formula & symmetry & case & method & remark & result \\
\hline
cleavage of H from the cyclic adsorbate cyclo[C(CH(CH3)2)CH2CH2C(CH3)CHCH]*, leaving cyclo[C(CH(CH3)2)CHCH2C(CH3)CHCH]* and H*, on Ru(0001) & - & - & harmonic transition-state theory on optB88-vdW//rev-vdW-DF2 & the same calculation in rev-vdW-DF2 missed its lab check on barriers & log10 of the forward rate constant in s⁻¹ (200 °C) 10.0; log10 of the forward rate constant in s⁻¹ (300 °C) 10.6; log10 of the forward rate constant in s⁻¹ (400 °C) 11.1; log10 of the backward rate constant in s⁻¹ (300 °C, per site at unit coverages) 3.0; log10 of the reaction probability per collision from the gas (300 °C) 0.0 \\
Σ11 (113)[1-10] symmetric tilt grain boundary in CsCl-type RuAl & - & - & r²SCAN & - & shortest Al-Al distance 2.78 Å; shortest Al-Ru distance 2.41 Å; shortest Ru-Ru distance 2.49 Å \\
gas-phase dissociation Ga(SiMe3)Cl2⁻ → GaCl2⁻ + SiMe3 & - & - & ωB97M-V//ωB97X-D3(BJ) & not checked against measurements & dissociation energy at 0 K 1.25 eV \\
3C-SiC & - & H substitutional on C, q = 0, 1 unpaired e⁻, off-site H & HSE & from a small supercell, whose images affect the defect strongly & distance from H to Si (the 2 nearest Si among the neighbors of H and of its starting site) 1.63 Å; stretching force constant between H and Si (the 2 nearest Si among the neighbors of H and of its starting site) 2.6 eV/Å²; distance from H to Si (the 3rd to 4th nearest Si among the neighbors of H and of its starting site) 2.51 Å; stretching force constant between H and Si (the 3rd to 4th nearest Si among the neighbors of H and of its starting site) 0.7 eV/Å² \\
amorphous InGaZnO4 of low density (5.24 g/cm³) & - & O atom (bonded to 1 Ga and 3 Zn; 3.51 Å from the defect) at an O vacancy (charge 0; the missing O was bonded to 2 In and 2 Zn; nearest metals In at 1.5 Å, Zn at 2.3 Å, In at 2.3 Å, Zn at 3.3 Å and Ga at 3.4 Å) & LAK on r²SCAN geometries & such values missed their lab check; a learned potential made the glass & quadrupole coupling C_Q of ¹⁷O -3.03 MHz \\
glassy Zn2SiO4 & - & reaction Si-O + HF → Si-F + H-O of one molecule with one Si-O bond, arithmetic mean across 2 typical bonds & r²SCAN on r²SCAN+rVV10 geometries & barely checked against measurements; a learned potential made the glass; probably about 0.2 eV too low, to judge by coupled cluster on molecules; the search is unsure in glasses with a metal; many such bonds gave no path; the molecule may have easier ways to react; at some sites a higher saddle may lie on the way; at some sites it includes the molecule's move from another atom, where it may react more easily; at some sites the molecule is no longer intact at the start & activation barrier (from the molecule's lowest state beside the bond) 0.55 eV \\
Ca and Zr co-doped wurtzite AlN (8.33% and 8.33% of cation sites, respectively) & - & (0001) thin film under -3% biaxial strain, one quasirandom Al40Ca4Zr4N48 supercell, monodomain state & DFT-LDA & not checked against measurements & elastic constant C11 352 GPa; elastic constant C12 170 GPa; elastic constant C13 129 GPa; elastic constant C33 351 GPa; elastic constant C44 76 GPa \\
removal of one iodine atom from an isolated SiI3 molecule to leave SiI2 & - & - & r²SCAN-D4//ωB97X-D3(BJ) & not checked against measurements & bond dissociation energy at 0 K 1.81 eV \\
reaction Al(EtCp)Cl* → Al(EtCp)* + Cl* on Al/Ir-terminated IrAl(110) & - & - & optB88-vdW//rev-vdW-DF2 & the same calculation in rev-vdW-DF2 missed its lab check & activation barrier from the adsorbed reactant 1.19 eV \\
SiBr* + H* → HBr* + Si* step on the Si-terminated (10-12) facet of TaSi2 & - & - & harmonic transition-state theory on rev-vdW-DF2 & this method missed its lab check on barriers; the surface itself rearranges; an earlier saddle may be higher & log10 of the forward rate constant in s⁻¹ (200 °C, per site at unit coverages) -4.9; log10 of the forward rate constant in s⁻¹ (300 °C, per site at unit coverages) -1.8; log10 of the forward rate constant in s⁻¹ (400 °C, per site at unit coverages) 0.4; log10 of the backward rate constant in s⁻¹ (300 °C, per site at unit coverages) 9.4 \\
silyl-transfer reaction Zn(C2H5)2 + SiH4 → Zn(C2H5)(SiH3) + C2H6 in the gas phase & - & - & PW6B95-D3(BJ)//ωB97X-D3(BJ) & not checked against measurements & reaction enthalpy at 298 K -53.8 kJ/mol \\
Mo & No. 229 & step running along the [010] direction on the (100) facet, obtained from the unreconstructed stepped (501) surface with single-layer steps and 7.8 Å terraces & LDA on rescaled PBEsol geometries & such dipoles came out smaller than the few measured ones & step dipole moment per period (positive if it lowers the work function) 0.036 D \\
NiAl & Pm-3m & Au on Al's site, rich limits set by the pure elements or spontaneous vacancies, ignoring other compounds & optB86b-vdW on r²SCAN geometries & not checked against measurements & solution energy (Ni-rich, Au from bulk Au) -0.01 eV; solution energy (Al-rich, Au from bulk Au) 1.05 eV \\
zirconium substituting for gallium at the 180-degree domain wall on (21-30) in wurtzite GaN & - & IDB* inversion domain boundary, kinks every 2½ unit cells, wall step by motion of these kinks, defect charge +1, 1 defect per 87 Å² of wall & PBEsol on r²SCAN+rVV10 geometries & not checked against measurements; uncorrected for its images' field, which can attract the wall & binding energy to the wall (positive if they attract) 0.151 eV; size of its energy difference between the two domains 0.000 eV \\
Si & - & substitutional Te impurity paired with O at an interstitial site, charge +2, C1 but nearly Cs symmetry, atom: the defect's O, with 2 Si as neighbours & r²SCAN & - & on-site force constant (stiffest axis, with all other atoms held) 62.6 eV/Å²; on-site force constant (middle axis, with all other atoms held) 2.20 eV/Å²; on-site force constant (softest axis, with all other atoms held) 1.08 eV/Å² \\
Al3Sc & Pm-3m & dissolved Si, rich limits set by the pure elements or spontaneous vacancies, ignoring other compounds & RPBE on r²SCAN geometries & the same calculation in r2SCAN missed its lab check & equilibrium activation energy of diffusion by Al vacancies, from its most stable site (Al-rich) 2.19 eV; equilibrium activation energy of diffusion by Al vacancies, from its most stable site (Sc-rich) 1.60 eV \\
tetragonal (P42/nmc) ZrO2 with Se on 6.25% of the anion sites & - & Zr32O60Se4 cell at its equilibrium lattice parameters & r²SCAN+rVV10 & this method missed its lab check; the tetragonal cell is distorted, and is tetragonal only on average; the cell is held, and may deform if free; linear only in small fields & mean static permittivity (at fixed strain) 36.3; lowest principal static permittivity (at fixed strain) 21.4; middle principal static permittivity (at fixed strain) 38.0; highest principal static permittivity (at fixed strain) 49.4 \\
diamond-cubic Ge & Fd-3m & S on Ge's site & r²SCAN with HSE06 band edges & this method missed its lab check & lowest stable charge 0.00 e \\
a shorted capacitor of wurtzite Ga0.67Sc0.33N (0001) between Ti(0001) electrodes & - & 8 cation planes thick, ordered alloy with zigzag chains of the rarer cation, hcp Ti strained to fit the film, single domain, at the interface that the polarization points away from & r²SCAN+rVV10 & not checked against measurements; an electrode reconstructed; an interface reacted & areal density of contacts from the film's N to the electrode's Ti 56.4 per nm²; shortest length of contacts from the film's N to the electrode's Ti 1.98 Å; mean length of contacts from the film's N to the electrode's Ti 2.10 Å; areal density of contacts from the film's Ga to the electrode's Ti 14.1 per nm²; shortest length of contacts from the film's Ga to the electrode's Ti 2.54 Å; mean length of contacts from the film's Ga to the electrode's Ti 2.59 Å \\
SiO2(0001) (α-quartz) with a surface hydroxyl density of 9.7 nm⁻² in the form of geminal silanols & - & etch step (*O)2Si(OH)2 + HF(g) + H2O(g) → (*O)2SiF(OH) + H2O(g) + H2O(g) (HF replacing OH, with H2O as the proton's relay), A = 1.44 nm² per surface cell & r²SCAN+rVV10 & not checked against measurements & co-adsorption energy of both molecules before reaction (negative if bound) -1.08 eV; reaction energy (from the separated reactants to the separated products) -0.12 eV; reaction energy (from the separated reactants to the adsorbed products, before desorption) -1.31 eV; desorption energy of both gaseous products 1.20 eV \\
aqueous half-reaction [VO2F2]⁻ + H2O + H⁺ + e⁻ ⇌ [VOF2(OH)(H2O)]⁻ & - & - & PBE0-D3(BJ)/SMD//B3LYP-D4 with 12 explicit outer waters & the method's mean absolute error on like measurements is 0.19 V & standard reduction potential vs SHE 0.94 V \\
W & No. 229 & Al substituting for W at the unstable stacking fault for 1/2[11-1] slip on (112) & r²SCAN & - & Bader charge of Al (on the site nearest the fault plane) 1.58 e; distance from Al to its nearest atom (on the site nearest the fault plane) 2.677 Å; Bader charge of Al (far from the fault) 1.57 e; distance from Al to its nearest atom (far from the fault) 2.765 Å; relaxation volume (far from the fault) -1.4 Å³ \\
single ruthenium adatom on Co(0001) whose surface layer is a quarter Pt & - & - & RPBE & the added element's arrangement is assumed & distance to the nearest Co atom (at its lowest site) 2.38 Å; height above the clean surface's outermost atom (at its lowest site) 1.60 Å; Bader charge (at its lowest site) 0.01 e; magnitude of its Hirshfeld spin moment (at its lowest site) 2.10 μB \\
ReI3 + I⁻ channel of DEA to gaseous ReI4 & - & - & CCSD(T)//ωB97X-D3(BJ) & not checked against measurements & thermochemical threshold energy at 0 K -0.88 eV \\